Within HSE06, Heusler AlCo2Ta (-1.5% equibiaxial strain in (001)) is found to have a net magnetization of 0.5 μ_B/atom. Experimentally, unstrained AlCo2Ta (L2_1, Fm-3m) has a saturation moment per atom of 0.375 μB.

Within MS-B86bl, Li5Mn (space group Cmmm, No. 65) (remark: not the ground state) is found to have a net magnetization of 0.7 μ_B/atom.

AlCu2Mn Heusler alloy (space group Fm-3m, No. 225) was studied in LDA, where its net magnetization equals 0.8 μ_B/atom. Experiment gives it a saturation moment per atom of 0.9 μB.

antiperovskite Mn3NPt (at the lattice parameters of Mn3CuN) was studied in r2SCAN+rVV10, where its net magnetization equals 2.2 μ_B/atom.

Within PBEsol, hexagonal Co3N (-0.75% strain applied along the [0001] axis) is found to have a net magnetization of 0.6 μ_B/atom.

Within LDA, L10 CoFe is found to have a net magnetization of 0.0 μ_B/atom. Measurements on CoFe (Pm-3m) find a saturation moment per atom of 2.5 μB (0 K).

CaMn3O6 (space group R3, No. 146) was studied in HSE06, where its net magnetization equals 0.1 μ_B/atom.

Within HISS, FeGa (space group Pm-3m, No. 221) (remark: doubtful: the run may have ended in a false, metastable or unconverged electronic or spin state) is found to have a net magnetization of 1.2 μ_B/atom.

FeCuN (space group P4/nmm) was studied in TPSS, where its net magnetization equals 1.0 μ_B/atom.

Within rVV10, GaPV2O8 (space group C2/m) is found to have a net magnetization of 0.2 μ_B/atom.

Within r2SCAN, AuNi2 (space group I4/mmm, No. 139) is found to have a net magnetization of 0.5 μ_B/atom.

CN2Ni (space group R-3m, No. 166) ((0001) plane strained biaxially by -4.5%, remaining dimensions unchanged) was studied in HSE06, where its net magnetization equals 0.0 μ_B/atom.

CaVO3 (space group Cmcm) was studied in MVS, where its net magnetization equals 0.2 μ_B/atom.

Ag2EuZn2 (space group I4/mmm, No. 139) (at the lattice parameters of CaAg2Zn2) was studied in LDA+U+SOC, where its net magnetization equals 1.4 μ_B/atom.

BaNiO4Sr2 (space group C2/c, No. 15) (pressurized to 5 GPa) was studied in r2SCAN, where its net magnetization equals 0.2 μ_B/atom.

VNi2Sn (space group Fm-3m) (on the lattice of NbNi2Sn) was studied in HSE06, where its net magnetization equals 0.6 μ_B/atom.